According to r²SCAN, Zn<sub>2</sub>SnGeP<sub>4</sub> (I-4) has an electronic permittivity by r2SCAN of 10.56.
According to r²SCAN, GaP has an electronic permittivity by r2SCAN of 9.32. When GaP (F-43m) is measured, the electronic permittivity is 9.1 (cubic).
At the r²SCAN level, Ag<sub>2</sub>HgSiSe<sub>2</sub>S<sub>2</sub> (C2) shows an electronic permittivity by r2SCAN of 7.64.
At the r²SCAN level, Cd<sub>2</sub>SnSiN<sub>4</sub> (Pmn2<sub>1</sub>) shows an electronic permittivity by r2SCAN of 6.39.
According to r²SCAN, chalcopyrite CuAlS<sub>2</sub> has an electronic permittivity by r2SCAN of 5.99.
At the r²SCAN level, Ag<sub>2</sub>InGaS<sub>4</sub> (I-4) shows an electronic permittivity by r2SCAN of 6.38.
At the r²SCAN level, BaWN<sub>3</sub> (P2<sub>1</sub>/c) shows an electronic permittivity by r2SCAN of 7.12.
According to r²SCAN, RbDyCdSe3 (Cmcm) has an electronic permittivity by r2SCAN of 5.16.
According to r²SCAN, Ag<sub>2</sub>CdSnSeS<sub>3</sub> (Cm) has an electronic permittivity by r2SCAN of 7.41.
According to r²SCAN, Zr<sub>2</sub>TiO<sub>6</sub> (Pbcn) has an electronic permittivity by r2SCAN of 5.42.
According to r²SCAN, SbAsS<sub>3</sub> (Pnma) has an electronic permittivity by r2SCAN of 10.72.
At the r²SCAN level, InSbS<sub>2</sub> (P2<sub>1</sub>/m) shows an electronic permittivity by r2SCAN of 8.92.